DFT results

CoOF (space group Pmn21) by r2SCAN+U -> formation energy -1.60 eV/atom
trigonal ReHfCsN<sub>4</sub> (space group P-3, trigonal) by r2SCAN+rVV10 -> net magnetic moment 0.00 μB/atom
rhombohedral Hf<sub>3</sub>Sr<sub>2</sub>N<sub>5</sub> (space group R-3m, rhombohedral) by DFT-r2SCAN -> formation energy -1.68 eV/atom
orthorhombic Cu<sub>2</sub>GeSeS<sub>2</sub> (space group Imm2, orthorhombic) by DFT-HSE06 -> calculated band gap 0.75 eV
trigonal lanthanum monoxide (LaO) (space group P3m1, trigonal), (0001) surface plane by DFT-r2SCAN -> surface energy 0.74 J/m2
monoclinic Bi<sub>2</sub>Na<sub>3</sub>SbSe<sub>6</sub> (space group C2/m, monoclinic) by r2SCAN+rVV10 -> calculated least direct gap 1.21 eV
triclinic Sc<sub>15</sub>MnGdBa<sub>15</sub>O<sub>40</sub> (space group P1, triclinic) by DFT-r2SCAN -> formation energy -3.38 eV/atom
cubic Re<sub>3</sub>Nb<sub>5</sub>(211) slab (space group Im-3m, cubic) by DFT-r2SCAN -> surface energy 3.16 J/m2